First-principles data

With DFT-r2SCAN, we obtain for rutile titania (P42/mnm) (remark: no self-trapped carrier was found) an EST(h⁺) of 0.00 eV.